{"formula": "aqueous cleavage of the Ga-O bond of Ga(OH)2(H2O)-OZn(OH)(H2O)2 (a cluster model of an oxide of In, Ga, Zn or Sn, such as IGZO or ITO) by oxalic acid", "case": "1 M etchant, 3 more waters treated explicitly, bond from the metal to the incoming group forms first", "xc": "PBE0-D3(BJ)/SMD//B3LYP-D4", "remark": "this method missed its lab check; includes the metal's uptake of water; the metal may hold too few waters; forms with a further bridge, which can be much lower, were left out", "Gibbs free energy of the reactant complex relative to the separated reactants at 25 °C [kJ/mol]": -58.9, "G(TS1) − G(separated reactants) for Ga–O formation at 25 °C [kJ/mol]": -21.8, "Gibbs energy of the third activated complex (breaking of the Ga-O bond and transfer of H) minus that of the separated reactants at 25 °C [kJ/mol]": -18.1}
{"formula": "adsorbate-free RuAl(110)", "case": "ordered monolayer of the thiol C12H23F3S (R-SH → RS* + ½ H2, R = 12,12,12-trifluorododecyl), areal density 3.19 nm⁻², 2-molecule supercell", "xc": "BEEF-vdW on rev-vdW-DF2 geometries", "remark": "not checked against measurements; r2SCAN+rVV10's magnetism here may be an artefact", "grafting energy per molecule from the vapour onto the ungrafted surface (favourable when negative) [eV]": -2.52, "φ (uncoated substrate) [eV]": 4.91}
{"formula": "hexagonal boron nitride", "case": "N(B)-H(i), at the measured lattice, charge 0, spin 1/2, about Cs symmetry, nucleus: N with 1 H at 1.00 Å and 2 B at 1.42 Å, 2.41 Å from the atom with the most spin", "xc": "r2SCAN on HSE06 geometries", "spin-up minus spin-down electron count in the atom's Voronoi cell [electrons]": 0.024}
{"formula": "amorphous In-Ga-Zn oxide (In:Ga:Zn = 3:1:2)", "case": "O atom (bonded to 1 In and 2 Ga; 3.45 Å from the defect) at interstitial H (charge -1; as a hydroxyl; nearest metals Ga at 2.3 Å, In at 2.6 Å, In at 2.8 Å, In at 2.8 Å and Ga at 3.0 Å)", "xc": "LAK on r2SCAN geometries", "remark": "such values missed their lab check; a learned potential made the glass; it may ionize in a larger cell; metals trap two of the electrons, and in HSE06 such forms are almost never as stable as charge +1", "C_Q(¹⁷O) [MHz]": 4.74}
{"formula": "amorphous In-Ga-Zn-O (In:Ga:Zn = 5:1:3)", "case": "In atom (neighbours O at 2.12, 2.18, 2.21, 2.25 and 2.26 Å; H at 1.95 Å; nearest metal In at 3.10 Å; 1.95 Å from the defect) at an O vacancy holding one H (charge +1; as H on metal; the missing O was bonded to 4 In; nearest metals In at 2.0 Å, In at 2.0 Å, In at 2.3 Å, In at 3.6 Å and In at 3.6 Å)", "xc": "r2SCAN ΔSCF", "remark": "not checked against measurements; a learned potential made the glass; without the cell's charged background, about 0.2 eV higher per unit of positive charge", "In 3d core-level binding energy shift relative to the In average in the defect-free film [eV]": 0.24}
{"formula": "AlN:Be,Si (16.7 and 16.7 cat%, respectively), layered hexagonal structure with the layers fixed flat", "case": "zero stress, one Al32Be8Si8N48 special quasirandom structure (SQS)", "xc": "LDA", "remark": "not checked against measurements", "E − E_wz [meV per formula unit]": 268.3}
{"formula": "SiH2Cl2* dissociation to SiHCl2* + H* on the Si-terminated (011) surface of MnP-type RhSi, axes ordered b < a < c, with a precoverage of 12.6 Si per nm²", "case": "1.58 nm² surface supercell", "xc": "RPBE//rev-vdW-DF2", "remark": "not checked against measurements; the search may have missed a lower arrangement of the layer", "reaction energy at infinite separation of the adsorbed species [eV]": -0.71}
{"formula": "HCOOH* → HCOO* + H* on Ru(0001) precovered with 5.9 O/nm²", "case": "1.02 nm² surface supercell", "xc": "RPBE//rev-vdW-DF2", "remark": "not checked against measurements", "reaction energy at infinite separation of the adsorbed species [eV]": -0.25}
{"formula": "rutile TiO2 supercell of 12 formula units containing 1 titanium vacancy and 4 V substituting for Ti", "case": "lowest-energy configuration in the search, zero-stress geometry, symmetry P1, a ≤ b along the parent rutile axes", "xc": "PBEsol", "remark": "not checked against measurements; undoped rutile TiO2 comes out much too soft; includes local shifts around the defects", "mean Ti polar displacement ⟨u_a⟩ [Å]": 0.013, "mean polar displacement Δ_Ti along b [Å]": 0.066, "polar displacement parallel to c averaged over titanium sites [Å]": 0.037}
{"formula": "second TS of Si-N bond breaking in the Si₃N₄ model cluster Si(NH2)(OH)2-N(SiH3)2 by H3PO4 together with H3O⁺ in aqueous solution", "case": "3 further explicit waters, etchant at 1 mol/L, its parts already together, associative path; at this point: 2 H transfers", "xc": "B3LYP-D4/C-PCM", "internuclear distance of the scissile Si–N bond to the leaving group [Å]": 1.862, "imag. freq. (abs. value) [cm^-1]": 381}
{"formula": "heavily Sb-doped Si3Ge (P-4m2) with 0.521% substitution on the Si sublattice (1.9×10²⁰ cm⁻³)", "case": "long-range-ordered alloy, q = 0 dopant with periodic images, nearest neighbors 2 Si and 2 Ge, r2SCAN lattice of the undoped host, site point group mm2, no SOC", "xc": "TASK on r2SCAN geometries", "remark": "not checked against measurements; another form is close in energy, and other methods may prefer it; the sampled k-points may miss some valleys", "Fermi level relative to the conduction band minimum of the undoped host at the same electron concentration with a jellium background [eV]": 0.269}
{"formula": "reaction of Mo(NH2)2Cl3 with NH3 to form Mo(NH2)3Cl2 and HCl in the gas phase", "xc": "ωB97X-D3(BJ)", "ΔS‡ (298 K, 1 bar, doublet path, vs. separated reactants) [J/(mol K)]": -150.9, "ZPVE term in the enthalpy barrier for the doublet channel with respect to infinitely separated reactants [kJ/mol]": -6.2}
{"formula": "borosilicate glass with 4 B per 15 Si and one extra La atom", "case": "for q = 0, averaged over cells with only the lowest-energy site of each counted", "xc": "r2SCAN+rVV10 on r2SCAN geometries", "remark": "not checked against measurements; the glass is a bond-switching model", "solution energy referenced to bulk La [eV]": 0.02, "incorporation energy relative to an isolated La atom [eV]": -4.19}
{"formula": "NiAl", "sg": "Pm-3m", "case": "He trapped at a vacancy of Al, He next to 7 Al and 7 Ni, one Ni atom moved from its own site to a site of Al", "xc": "r2SCAN+rVV10 on rescaled r2SCAN geometries", "remark": "not checked against measurements; the lone vacancy reconstructs, with one Ni atom moved from its own site to a site of Al", "interstitial He–vacancy binding energy without zero-point correction (positive = attractive) [eV]": 3.08, "zero-point-corrected vacancy binding energy E_bind of interstitial He (ZPE from r2SCAN, positive when binding is favorable) [eV]": 3.08}
{"formula": "gas-phase dissociation SbH(tBu)2⁺ → SbH(tBu) + tBu⁺", "xc": "ωB97M-V//ωB97X-D3(BJ)", "remark": "not checked against measurements", "0 K dissociation energy [eV]": 1.11}
{"formula": "Co(CO)3(NO) on Si-terminated CoSi2(111) with 5.4 N atoms per nm² preadsorbed", "case": "1.12 nm² surface supercell", "xc": "optB88-vdW//rev-vdW-DF2", "remark": "the same calculation in rev-vdW-DF2 missed its lab check on clean surfaces; the surface itself rearranges; the layer rearranges into a higher form than its reference, and a lower one may exist; the layer has a lower arrangement that the search missed; may include a further rebuilding of the surface; the layer is metastable; it binds differently on the clean surface", "change in adsorbate binding energy from the clean surface (positive = weakened, negative = strengthened) [eV]": -1.45}